Simulation summary

Zn₃FeZr₂ (R-3m) by PBEsol → atomic volume 15 Å³ per atom
AlSbSiS (P3m1) by PET-MAD-S 1.6+D3(BJ) (machine-learned potential) → atomic volume 25 Å³ per atom
Ti₂CAs (R3m) by rVV10 → atomic volume 14 Å³ per atom
Cu₂RhSc (I4/mmm) by MS2 → atomic volume 14 Å³ per atom
GaV₂ (I4/mmm) by PET-MAD-S 1.6 (machine-learned potential) → atomic volume 14 Å³ per atom
Pd2PtIn3 (P-3m1) by SevenNet-0 (machine-learned potential) → atomic volume 18 Å³ per atom
AgAl2Se3I (Cm) by MACE-MPA-0 (machine-learned potential) → atomic volume 29 Å³ per atom
Li₂NaO₉ (Imm2) by MACE-MPA-0 (machine-learned potential) (remark: doubtful: it relaxed to a cell whose proportions differ from the given one's by over 8%) → atomic volume 12 Å³ per atom
Ti₂ZrLuP₂ (I4mm) by PET-OMat-S (machine-learned potential) → atomic volume 17 Å³ per atom
WLaN₂ (P4/mmm) by LDA → atomic volume 14 Å³ per atom
SOCl₂ (P2₁/m), under an applied pressure of 4 GPa by optB88-vdW (remark: doubtful: it relaxed to a cell whose proportions differ from the given one's by over 8%) → atomic volume 18 Å³ per atom
Ni₅V (F-43m) by rMS-RPBEl → atomic volume 11 Å³ per atom
BiMg₄SbN₆ (Cm) by PBEsol → atomic volume 14 Å³ per atom
IrVGe (F-43m) by PBEsol → atomic volume 16 Å³ per atom
Ni₃Zr₅ (P4/mmm) by PBEsol → atomic volume 17 Å³ per atom
MoCr₃Nb₂ (R-3m) by LDA → atomic volume 14 Å³ per atom
ZnIrScY (F-43m) by LAK → atomic volume 20 Å³ per atom
WBiBaNaO₆ (F-43m) by MACE-MPA-0 (machine-learned potential) → atomic volume 16 Å³ per atom
Sc6AlN7 (Immm), -1.6% biaxial strain in the (001) plane by r2SCAN+rVV10 → atomic volume 11 Å³ per atom
Cu₄Sr₃BaSb₄ (C2/m) by PBEsol → atomic volume 26 Å³ per atom
Ta2Ti2C3 (R3m) by HSE06 → atomic volume 12 Å³ per atom
GaAl₂Zn₆V₃ (C2/m), biaxial ε_∥ = -1.5%, (001) plane by HSE06 → atomic volume 14 Å³ per atom
Ba₃P₂O₂Se₆ (P-3m1), biaxial ε_∥ = -0.75%, (0001) plane by PBEsol → atomic volume 26 Å³ per atom
Sn₂Ta₂S₇Se (P3m1) by r2SCAN+rVV10 → atomic volume 22 Å³ per atom
WNbHfC₂ (R3m) by r2SCAN → atomic volume 13 Å³ per atom
Al₂In₂As₃P (R3m) by HSE06 → atomic volume 25 Å³ per atom
LaSb₂O₄Br (P4/mmm) by LDA → atomic volume 16 Å³ per atom
GaPtCr₄S₈ (F-43m) by r2SCAN → atomic volume 18 Å³ per atom
ZrCo2BSi (I4mm) by r2SCAN → atomic volume 12 Å³ per atom
Zn₂Be₂TeSe₃ (Pm) by HSE06 → atomic volume 21 Å³ per atom
Al₅CuY (P4/mmm) by PBEsol → atomic volume 18 Å³ per atom
SnPbSSe (P2/m) by r2SCAN+rVV10+SOC → atomic volume 26 Å³ per atom